Relaxed structures from a DFT study of these cases:
- an O vacancy with added F near the interface of orthorhombic Hf0.5Zr0.5O2(100) on amorphous SiO2
- an O vacancy near the interface of orthorhombic Hf0.5Zr0.5O2(100) on amorphous SiO2

They can include metastable forms and reference structures, such as a clean host or a free molecule. Learned potentials proposed many of the starting structures, and made any amorphous part.

A periodic cell (FHf25O173Si37Zr25, net moment 1 μB), relaxed in r2SCAN:
261
Lattice="11.3069 0 0 0.0483 11.343 0 0 0 25.8547" pbc="T T T"
O 9.676 7.985 -0.001
O 11.18 10.264 0.03
O 6.723 1.059 0.157
O 2.866 6.004 0.155
O 4.932 7.647 0.22
O 7.253 8.835 0.245
O 9.299 1.875 0.285
O 0.334 6.775 0.311
O 4.867 4.109 0.391
O 2.438 10.916 0.375
Zr 9.106 4.114 0.939
Hf 1.085 4.97 0.947
Zr 2.411 1.835 0.954
Hf 3.546 9.293 1.059
Zr 11.285 8.599 1.186
Zr 4.634 5.832 1.289
Zr 6.825 10.685 1.274
Hf 10.457 0.602 1.436
Hf 5.899 2.77 1.351
Hf 8.22 7.392 1.39
O 8.792 10.731 1.734
O 4.243 1.586 1.775
O 10.91 3.677 1.82
O 6.587 6.189 1.843
O 1.852 8.439 1.876
O 7.679 3.31 2.417
O 2.018 3.401 2.439
O 5.306 10.076 2.4
O 0.93 1.079 2.463
O 8.888 5.6 2.572
O 9.902 7.917 2.553
O 6.475 1.012 2.741
O 3.189 5.578 2.652
O 4.152 7.905 2.65
O 11.028 10.227 2.689
O 0.691 6.116 2.925
O 5.275 4.027 2.991
O 7.475 8.672 2.953
O 3 10.714 3.033
O 9.779 1.611 3.106
Zr 4.587 0.503 3.621
Zr 0.253 2.843 3.617
Zr 7.053 5.107 3.64
Zr 2.412 7.325 3.619
Zr 9.264 9.684 3.723
Hf 7.941 1.804 4.013
Hf 3.414 4.076 4.011
Hf 10.299 6.292 4.009
Hf 5.641 8.582 3.952
Hf 1.247 10.873 3.99
O 3.488 1.984 4.456
O 10.321 4.228 4.504
O 5.814 6.524 4.454
O 1.228 8.786 4.495
O 8.085 11.088 4.519
O 0.496 1.276 5.043
O 7.283 3.544 5.04
O 5.057 10.327 5.029
O 2.746 5.81 5.119
O 9.563 8.08 5.051
O 1.669 3.552 5.229
O 8.463 5.816 5.21
O 6.173 1.279 5.329
O 3.933 8.08 5.252
O 10.704 10.374 5.289
O 4.673 4.252 5.702
O 0.179 6.512 5.707
O 6.959 8.798 5.66
O 2.465 11.078 5.72
O 9.159 2 5.757
Zr 2.293 1.801 6.294
Zr 9.105 4.072 6.292
Zr 4.575 6.347 6.28
Zr 0.062 8.615 6.288
Zr 6.851 10.866 6.277
Hf 10.358 0.624 6.629
Hf 5.831 2.876 6.635
Hf 8.12 7.407 6.59
Hf 3.642 9.674 6.609
Hf 1.365 5.135 6.659
O 6.427 6.213 7.099
O 1.924 8.55 7.118
O 4.126 1.721 7.178
O 10.949 3.977 7.16
O 8.668 10.836 7.186
O 0.82 1.123 7.628
O 9.88 7.934 7.641
O 7.6 3.42 7.678
O 3.152 5.652 7.694
O 5.397 10.23 7.667
O 8.778 5.665 7.842
O 1.994 3.398 7.941
O 4.28 7.98 7.852
O 11.015 10.214 7.861
O 6.507 1.15 7.967
O 0.749 6.275 8.333
O 7.503 8.559 8.299
O 9.747 1.787 8.43
O 5.23 3.93 8.412
O 3.053 10.813 8.381
Zr 6.944 5.205 8.926
Zr 2.509 7.431 8.881
Zr 9.186 9.715 8.912
Zr 4.722 0.627 8.975
Zr 0.163 2.916 8.968
Hf 10.206 6.37 9.206
Hf 1.206 10.848 9.16
Hf 7.875 1.918 9.259
Hf 3.433 4.048 9.347
Hf 5.696 8.712 9.287
O 1.248 8.797 9.645
O 5.686 6.619 9.673
O 10.312 4.349 9.848
O 3.524 1.971 9.98
O 8.323 11.324 9.955
O 0.554 1.22 10.17
O 9.641 8.124 10.228
O 2.74 5.823 10.261
O 5.149 10.466 10.287
O 7.349 3.655 10.37
O 8.325 6.02 10.397
O 10.725 10.334 10.402
O 3.897 8.221 10.531
O 6.21 1.454 10.636
O 1.621 3.541 10.648
O 7.107 9.02 10.866
O 4.705 4.32 11.042
O 0.101 6.579 10.989
F 9.301 2.199 11.134
O 2.262 10.88 11.126
Zr 4.465 6.429 11.447
Zr 0.195 8.631 11.443
Zr 2.197 1.581 11.532
Zr 8.98 4.385 11.631
Hf 10.149 0.364 11.72
Zr 6.792 10.992 11.687
Hf 8.265 7.604 11.822
Hf 1.246 5.258 11.868
Hf 5.962 3.093 12.124
O 6.389 6.477 12.174
O 1.883 8.272 12.313
Hf 3.401 9.559 12.313
O 10.869 4.002 12.545
O 8.526 11.26 12.581
O 0.312 1.51 12.675
O 3.026 5.835 12.841
O 9.921 8.245 12.87
O 3.507 1.035 12.969
O 11.032 10.367 13.005
O 8.757 5.97 13.099
O 5.207 10.45 13.101
O 6.134 1.327 13.158
O 4.605 7.849 13.157
O 1.915 3.321 13.293
O 7.404 3.973 13.312
O 7.275 8.47 13.447
Si 0.305 2.914 13.459
O 4.561 3.463 13.585
Si 6.11 7.4 13.553
Si 4.835 0.565 13.793
O 0.815 5.891 13.784
Si 10.375 9.288 14.045
Si 7.772 5.313 14.229
O 2.728 9.918 14.175
Si 2.297 6.161 14.329
Si 3.195 3.552 14.398
O 6.481 6.245 14.669
O 0.343 8.721 14.836
O 11.061 2.726 14.915
O 9.233 9.601 15.148
O 2.91 4.928 15.19
O 2.584 7.482 15.189
Si 1.916 8.964 15.179
O 4.792 0.716 15.42
O 2.884 2.389 15.488
O 8.633 5.061 15.567
O 0.395 0.306 15.98
Si 11.089 1.774 16.22
Si 4.125 1.868 16.381
O 9.563 7.377 16.509
O 9.534 1.571 16.614
O 5.077 3.191 16.558
Si 9.248 8.966 16.658
O 1.828 9.572 16.7
Si 9.425 5.793 16.786
O 10.81 4.994 17.057
Si 0.592 10.513 17.154
O 0.571 2.625 17.345
O 7.521 3.087 17.331
O 10.489 9.714 17.405
O 7.821 9.168 17.452
Si 6.066 3.601 17.772
O 3.694 1.42 17.884
Si 8.712 2.166 17.869
Si 11.097 3.804 18.137
O 6.138 5.175 18.175
O 8.689 5.591 18.196
O 0.905 11.341 18.512
O 8.073 0.935 18.681
O 9.751 3.082 18.724
Si 7.095 8.928 18.915
O 5.584 2.76 19.067
Si 7.365 5.824 19.055
O 5.477 9.067 19.185
O 0.682 4.331 19.346
O 7.333 7.398 19.332
Si 4.271 1.861 19.355
O 1.288 6.905 19.69
O 7.8 9.968 19.934
Si 8.457 0.073 19.988
Si 0.331 10.956 19.975
O 4.724 0.54 20.143
O 0.559 9.377 20.073
O 10.083 11.262 20.077
O 3.306 2.669 20.396
Si 1.171 5.442 20.378
O 3.092 8.734 20.412
O 7.485 5.072 20.47
Si 1.556 8.24 20.575
Si 4.699 8.794 20.607
O 2.636 5.106 20.938
O 0.999 0.442 21.142
O 5.087 4.372 21.217
O 7.998 0.907 21.267
O 5.2 7.438 21.346
Si 3.575 3.913 21.439
Si 4.697 0.161 21.722
Si 6.584 4.618 21.729
O 0.178 5.529 21.658
O 5.076 9.934 21.7
O 1.077 7.944 22.1
O 7.215 3.256 22.299
O 3.27 0.418 22.374
Si 7.245 1.659 22.444
Si 1.699 0.654 22.567
O 5.756 1.047 22.56
Si 0.45 6.625 22.829
O 6.493 5.77 22.866
Si 5.458 7.021 22.895
O 3.383 3.671 23.036
O 1.4 2.134 23.151
O 4.075 6.681 23.644
O 10.395 6.776 23.678
O 6.161 8.226 23.743
O 1.23 10.92 23.674
O 8.1 1.379 23.793
O 1.606 6.2 23.858
Si 2.511 2.85 24.135
Si 2.816 6.942 24.662
O 3.307 1.727 24.965
O 2.646 8.472 25.157
Si 5.869 8.676 25.249
Si 7.923 1.894 25.288
Si 10.184 6.44 25.266
Si 1.133 11.096 25.262
O 1.868 3.582 25.488
O 10.68 4.792 25.516
O 7.43 3.398 25.632
O 5.197 10.102 25.631
O 0.584 1.222 25.784
O 8.633 5.894 25.807

A periodic cell (FHf25O173Si37Zr25, charge -1), relaxed in r2SCAN:
261
Lattice="11.3069 0 0 0.0483 11.343 0 0 0 25.8547" pbc="T T T"
O 9.684 7.991 0.009
O 11.187 10.263 0.031
O 6.727 1.062 0.153
O 2.876 6.006 0.158
O 4.942 7.642 0.22
O 7.261 8.839 0.245
O 9.305 1.878 0.28
O 0.347 6.786 0.31
O 4.875 4.117 0.388
O 2.443 10.921 0.375
Zr 9.11 4.124 0.948
Zr 2.411 1.842 0.963
Hf 1.092 4.98 0.966
Hf 3.554 9.307 1.079
Zr 11.292 8.605 1.201
Zr 4.641 5.835 1.304
Zr 6.833 10.691 1.281
Hf 10.46 0.609 1.444
Hf 5.901 2.778 1.357
Hf 8.226 7.397 1.4
O 8.797 10.74 1.73
O 4.245 1.59 1.769
O 10.916 3.678 1.817
O 6.596 6.191 1.843
O 1.862 8.44 1.873
O 7.684 3.314 2.419
O 2.021 3.409 2.431
O 5.309 10.079 2.4
O 0.937 1.085 2.464
O 8.899 5.606 2.566
O 4.158 7.906 2.648
O 9.907 7.923 2.562
O 6.476 1.019 2.735
O 3.186 5.583 2.655
O 11.032 10.236 2.687
O 0.691 6.119 2.921
O 5.277 4.035 2.986
O 7.478 8.68 2.951
O 3.004 10.711 3.023
O 9.782 1.615 3.107
Zr 4.593 0.507 3.629
Zr 0.255 2.85 3.626
Zr 7.062 5.113 3.649
Zr 2.421 7.331 3.634
Zr 9.268 9.69 3.735
Hf 7.942 1.807 4.023
Hf 3.417 4.08 4.019
Hf 10.303 6.298 4.021
Hf 5.645 8.584 3.962
Hf 1.252 10.879 3.995
O 3.481 1.989 4.44
O 5.813 6.529 4.448
O 10.322 4.234 4.5
O 1.225 8.793 4.485
O 8.077 11.094 4.512
O 0.499 1.284 5.048
O 7.285 3.551 5.047
O 5.058 10.332 5.029
O 2.748 5.813 5.126
O 9.568 8.09 5.059
O 1.667 3.562 5.216
O 8.468 5.829 5.199
O 3.929 8.086 5.24
O 6.174 1.288 5.317
O 10.709 10.389 5.281
O 4.676 4.245 5.7
O 0.188 6.514 5.709
O 6.958 8.794 5.664
O 2.47 11.078 5.713
O 9.161 1.997 5.758
Zr 2.289 1.806 6.295
Zr 9.101 4.076 6.298
Zr 4.573 6.347 6.287
Zr 0.061 8.627 6.291
Zr 6.845 10.871 6.288
Hf 10.356 0.622 6.64
Hf 5.829 2.872 6.642
Hf 8.111 7.401 6.603
Hf 3.633 9.667 6.613
Hf 1.361 5.126 6.668
O 6.442 6.194 7.093
O 1.931 8.534 7.11
O 4.141 1.714 7.156
O 10.956 3.966 7.161
O 8.685 10.827 7.166
O 0.823 1.115 7.647
O 9.884 7.926 7.646
O 7.603 3.41 7.695
O 3.155 5.633 7.71
O 5.387 10.22 7.666
O 8.797 5.65 7.84
O 4.298 7.963 7.846
O 2.01 3.38 7.926
O 11.021 10.206 7.86
O 6.518 1.13 7.956
O 0.75 6.272 8.338
O 7.497 8.561 8.31
O 9.729 1.782 8.443
O 5.226 3.937 8.414
O 3.035 10.807 8.371
Zr 6.937 5.201 8.913
Zr 2.514 7.424 8.867
Zr 9.171 9.726 8.905
Zr 4.695 0.631 8.956
Zr 0.175 2.89 8.957
Hf 10.21 6.394 9.178
Hf 1.198 10.835 9.178
Hf 7.86 1.912 9.261
Hf 3.423 4.038 9.344
Hf 5.689 8.72 9.287
O 1.224 8.772 9.648
O 5.7 6.625 9.687
O 10.275 4.331 9.856
O 3.488 1.958 9.95
O 8.289 11.326 9.954
O 0.509 1.207 10.2
O 9.63 8.132 10.228
O 2.726 5.825 10.28
O 5.149 10.473 10.286
O 7.359 3.657 10.439
O 8.377 6.031 10.417
O 10.707 10.33 10.412
O 3.902 8.229 10.545
O 6.186 1.475 10.646
O 1.602 3.552 10.645
O 7.084 9.014 10.901
O 4.691 4.306 11.045
O 0.029 6.537 11.019
O 2.265 10.854 11.12
F 9.24 2.207 11.218
Zr 4.469 6.422 11.436
Zr 0.18 8.613 11.435
Zr 2.171 1.581 11.537
Zr 9.013 4.403 11.544
Hf 10.15 0.364 11.731
Zr 6.774 11.007 11.677
Hf 8.252 7.621 11.823
Hf 1.269 5.265 11.861
Hf 5.929 3.078 12.12
O 6.408 6.436 12.169
O 1.874 8.236 12.307
Hf 3.39 9.54 12.285
O 10.851 4.015 12.539
O 8.521 11.225 12.574
O 0.285 1.521 12.71
O 3.037 5.826 12.858
O 9.904 8.245 12.882
O 3.485 1.028 12.984
O 8.796 5.917 13.045
O 11.046 10.363 13.007
O 5.191 10.431 13.097
O 6.112 1.312 13.166
O 4.625 7.807 13.172
O 1.902 3.341 13.295
O 7.469 3.899 13.254
Si 0.291 2.936 13.462
O 7.289 8.394 13.505
O 4.559 3.465 13.604
Si 6.119 7.328 13.56
Si 4.811 0.542 13.789
O 0.816 5.887 13.789
Si 10.373 9.294 14.04
Si 7.816 5.245 14.175
O 2.721 9.9 14.163
Si 2.297 6.157 14.334
Si 3.183 3.556 14.398
O 6.507 6.136 14.641
O 0.332 8.72 14.846
O 11.066 2.765 14.932
O 9.235 9.623 15.146
O 2.904 4.925 15.206
O 2.573 7.476 15.205
Si 1.91 8.959 15.172
O 4.771 0.698 15.423
O 2.868 2.388 15.488
O 8.69 5.029 15.518
O 0.387 0.323 15.983
Si 11.09 1.796 16.221
Si 4.109 1.857 16.372
O 9.549 7.379 16.484
O 9.534 1.592 16.618
O 5.068 3.176 16.551
Si 9.247 8.97 16.644
O 1.825 9.583 16.692
Si 9.427 5.791 16.752
O 10.816 5.017 17.072
Si 0.588 10.519 17.147
O 7.512 3.094 17.331
O 0.566 2.635 17.361
O 7.82 9.173 17.442
O 10.488 9.712 17.403
Si 6.05 3.597 17.763
O 3.679 1.422 17.882
Si 8.71 2.182 17.87
Si 11.095 3.82 18.145
O 8.654 5.589 18.142
O 6.11 5.174 18.164
O 0.854 0 18.509
O 8.077 0.948 18.686
O 9.742 3.104 18.727
Si 7.097 8.932 18.904
Si 7.349 5.825 19.025
O 5.575 2.758 19.061
O 5.481 9.075 19.185
Si 4.26 1.863 19.35
O 7.328 7.398 19.311
O 0.678 4.343 19.358
O 1.301 6.916 19.697
O 7.809 9.969 19.922
Si 8.46 0.076 19.987
Si 0.335 10.963 19.975
O 4.712 0.541 20.137
O 0.565 9.384 20.078
O 10.086 11.267 20.077
O 3.303 2.674 20.396
O 7.48 5.074 20.442
Si 1.178 5.453 20.386
O 3.099 8.751 20.419
Si 1.565 8.251 20.583
Si 4.708 8.806 20.612
O 2.645 5.111 20.936
O 1 0.451 21.142
O 5.091 4.368 21.214
O 7.995 0.896 21.272
O 5.207 7.449 21.348
Si 3.578 3.914 21.443
Si 4.696 0.171 21.72
Si 6.591 4.624 21.712
O 0.188 5.544 21.666
O 5.094 9.948 21.699
O 1.084 7.957 22.105
O 7.235 3.265 22.274
O 3.268 0.413 22.371
Si 7.247 1.669 22.441
O 5.75 1.074 22.546
Si 1.698 0.661 22.572
O 6.507 5.779 22.846
Si 0.462 6.637 22.842
Si 5.468 7.027 22.899
O 3.385 3.674 23.037
O 1.403 2.145 23.145
O 4.088 6.676 23.643
O 10.406 6.788 23.685
O 6.168 8.23 23.746
O 1.228 10.929 23.675
O 8.096 1.392 23.791
O 1.625 6.209 23.856
Si 2.511 2.856 24.143
Si 2.833 6.948 24.672
O 3.306 1.727 24.96
O 2.666 8.48 25.152
Si 7.925 1.901 25.292
Si 10.193 6.449 25.277
Si 5.875 8.678 25.257
Si 1.136 11.1 25.268
O 1.871 3.59 25.488
O 10.688 4.803 25.522
O 7.434 3.406 25.631
O 5.201 10.104 25.632
O 0.586 1.226 25.783
O 8.639 5.902 25.803

A periodic cell (FHf25O173Si37Zr25, charge +1), relaxed in r2SCAN:
261
Lattice="11.3069 0 0 0.0483 11.343 0 0 0 25.8547" pbc="T T T"
O 9.679 7.994 0.006
O 11.18 10.278 0.042
O 6.725 1.07 0.164
O 2.867 6.01 0.166
O 4.939 7.652 0.222
O 9.3 1.883 0.292
O 0.331 6.778 0.324
O 7.257 8.839 0.253
O 4.867 4.111 0.409
O 2.441 10.919 0.377
Zr 2.421 1.843 0.949
Zr 9.108 4.12 0.942
Hf 1.085 4.969 0.932
Hf 3.549 9.289 1.037
Zr 11.288 8.608 1.187
Zr 4.64 5.841 1.288
Zr 6.828 10.692 1.268
Hf 10.461 0.612 1.438
Hf 5.91 2.776 1.36
Hf 8.226 7.4 1.397
O 8.795 10.738 1.746
O 4.25 1.593 1.784
O 10.913 3.689 1.83
O 6.591 6.197 1.858
O 1.856 8.45 1.884
O 7.688 3.322 2.431
O 2.027 3.416 2.445
O 5.313 10.092 2.403
O 0.933 1.093 2.471
O 8.894 5.611 2.588
O 9.908 7.928 2.561
O 3.212 5.593 2.671
O 4.16 7.92 2.651
O 11.035 10.236 2.697
O 6.487 1.023 2.751
O 0.702 6.128 2.945
O 5.287 4.026 3.014
O 7.481 8.679 2.968
O 9.786 1.62 3.12
O 3.005 10.732 3.051
Zr 4.593 0.514 3.617
Zr 0.261 2.856 3.615
Zr 7.058 5.116 3.645
Zr 2.418 7.336 3.612
Zr 9.267 9.697 3.719
Hf 5.643 8.596 3.949
Hf 7.949 1.815 4.018
Hf 3.423 4.085 4.015
Hf 10.306 6.303 4.013
Hf 1.251 10.89 3.989
O 3.492 1.993 4.471
O 10.328 4.239 4.523
O 5.821 6.537 4.474
O 1.235 8.798 4.507
O 8.093 11.101 4.536
O 5.064 10.339 5.034
O 0.503 1.29 5.053
O 7.294 3.556 5.059
O 2.754 5.823 5.135
O 9.571 8.094 5.061
O 1.674 3.565 5.24
O 8.468 5.829 5.23
O 6.18 1.293 5.344
O 3.937 8.093 5.258
O 10.707 10.39 5.296
O 4.68 4.263 5.723
O 0.18 6.522 5.732
O 6.962 8.81 5.677
O 2.462 11.087 5.739
O 9.166 2.016 5.781
Zr 2.301 1.81 6.29
Zr 9.115 4.084 6.296
Zr 4.58 6.361 6.274
Zr 0.076 8.632 6.277
Zr 6.856 10.878 6.279
Hf 10.369 0.635 6.626
Hf 5.845 2.888 6.638
Hf 8.126 7.425 6.589
Hf 3.649 9.684 6.606
Hf 1.376 5.145 6.66
O 6.435 6.225 7.122
O 1.932 8.554 7.136
O 4.133 1.742 7.191
O 10.955 3.991 7.186
O 8.673 10.862 7.205
O 0.819 1.144 7.64
O 9.891 7.953 7.649
O 7.609 3.436 7.704
O 3.163 5.661 7.713
O 5.396 10.248 7.668
O 2.006 3.404 7.947
O 8.778 5.684 7.868
O 4.295 7.99 7.861
O 11.027 10.227 7.865
O 6.514 1.163 7.984
O 7.517 8.584 8.321
O 5.255 3.945 8.443
O 0.766 6.267 8.364
O 3.055 10.819 8.397
O 9.756 1.801 8.478
Zr 6.935 5.225 8.92
Zr 2.525 7.447 8.883
Zr 9.203 9.746 8.911
Zr 4.713 0.647 8.971
Zr 0.191 2.909 8.963
Hf 10.221 6.423 9.172
Hf 1.209 10.843 9.174
Hf 7.877 1.928 9.267
Hf 5.704 8.737 9.284
Hf 3.432 4.065 9.351
O 5.718 6.638 9.69
O 1.227 8.777 9.661
O 10.289 4.344 9.865
O 8.293 0.01 9.995
O 3.52 1.986 9.999
O 0.567 1.222 10.174
O 9.631 8.151 10.229
O 2.743 5.843 10.281
O 5.173 10.493 10.276
O 7.418 3.675 10.439
O 8.404 6.024 10.43
O 10.73 10.343 10.413
O 3.915 8.234 10.541
O 6.206 1.496 10.647
O 1.611 3.561 10.643
O 7.084 9.03 10.91
O 4.712 4.33 11.046
O 11.305 6.528 11.043
O 2.264 10.868 11.143
F 9.227 2.227 11.293
Zr 2.191 1.579 11.544
Zr 4.473 6.44 11.461
Zr 0.174 8.624 11.461
Zr 9.048 4.428 11.552
Hf 10.118 0.356 11.74
Zr 6.776 11.018 11.694
Hf 8.243 7.637 11.837
Hf 1.27 5.277 11.88
Hf 5.923 3.084 12.138
O 6.412 6.451 12.165
O 1.879 8.223 12.287
Hf 3.387 9.54 12.322
O 10.864 4.014 12.541
O 8.514 11.198 12.605
O 0.292 1.515 12.67
O 3.048 5.823 12.862
O 9.9 8.237 12.888
O 3.503 1.031 12.976
O 8.802 5.898 13.036
O 11.03 10.348 12.999
O 5.197 10.432 13.096
O 6.117 1.312 13.165
O 7.486 3.889 13.227
O 4.63 7.805 13.184
O 1.907 3.32 13.289
Si 0.294 2.915 13.461
O 7.295 8.385 13.52
O 4.553 3.457 13.592
Si 6.125 7.319 13.579
Si 4.821 0.541 13.805
O 0.829 5.88 13.793
Si 10.367 9.285 14.059
Si 7.828 5.225 14.183
O 2.712 9.891 14.167
Si 3.183 3.534 14.412
Si 2.309 6.147 14.35
O 6.508 6.107 14.63
O 0.342 8.699 14.825
O 11.053 2.723 14.915
O 2.909 4.908 15.208
O 2.587 7.471 15.203
Si 1.907 8.947 15.192
O 9.233 9.613 15.156
O 4.775 0.69 15.427
O 2.87 2.359 15.482
O 8.703 5.011 15.51
O 0.374 0.298 15.983
Si 11.073 1.77 16.226
Si 4.106 1.844 16.391
O 5.055 3.17 16.549
O 9.545 7.363 16.467
O 9.517 1.573 16.61
Si 9.239 8.952 16.66
O 1.819 9.569 16.7
Si 9.429 5.779 16.76
O 10.817 5.003 17.068
Si 0.58 10.506 17.162
O 0.557 2.621 17.346
O 7.5 3.082 17.317
O 7.813 9.153 17.448
O 10.488 9.687 17.407
Si 6.043 3.59 17.765
O 3.674 1.403 17.89
Si 8.693 2.168 17.866
Si 11.089 3.802 18.144
O 8.646 5.579 18.139
O 6.106 5.166 18.163
O 0.899 11.332 18.515
O 8.06 0.938 18.683
O 9.731 3.09 18.715
Si 7.089 8.918 18.916
Si 7.344 5.814 19.031
O 5.567 2.747 19.058
O 5.473 9.062 19.186
O 7.325 7.385 19.323
Si 4.257 1.85 19.36
O 0.671 4.32 19.358
O 1.273 6.901 19.693
O 7.801 9.96 19.926
Si 8.45 0.069 19.985
Si 0.323 10.952 19.981
O 4.715 0.533 20.149
O 0.549 9.373 20.086
O 10.077 11.266 20.068
O 3.295 2.664 20.398
O 7.479 5.054 20.443
Si 1.163 5.437 20.382
O 3.085 8.73 20.405
Si 1.551 8.235 20.577
Si 4.692 8.79 20.607
O 2.631 5.105 20.938
O 0.993 0.442 21.145
O 5.083 4.367 21.205
O 7.994 0.893 21.272
O 5.191 7.434 21.347
Si 3.572 3.912 21.433
Si 4.693 0.154 21.729
Si 6.583 4.611 21.71
O 0.176 5.524 21.669
O 5.067 9.927 21.706
O 1.089 7.936 22.108
O 7.211 3.251 22.288
O 3.267 0.415 22.383
Si 7.24 1.654 22.441
Si 1.695 0.652 22.566
O 5.753 1.04 22.566
O 6.497 5.764 22.849
Si 0.452 6.622 22.833
Si 5.463 7.014 22.89
O 3.385 3.673 23.034
O 1.4 2.133 23.157
O 4.084 6.675 23.653
O 10.399 6.783 23.685
O 6.171 8.215 23.743
O 1.225 10.923 23.679
O 8.098 1.387 23.795
O 1.604 6.194 23.871
Si 2.515 2.852 24.129
Si 2.82 6.936 24.66
O 3.313 1.735 24.971
O 2.649 8.468 25.16
Si 5.879 8.677 25.244
Si 7.924 1.903 25.288
Si 10.185 6.448 25.269
Si 1.133 11.105 25.264
O 1.871 3.586 25.485
O 10.679 4.796 25.518
O 7.432 3.407 25.644
O 5.205 10.103 25.627
O 0.589 1.231 25.793
O 8.636 5.902 25.819
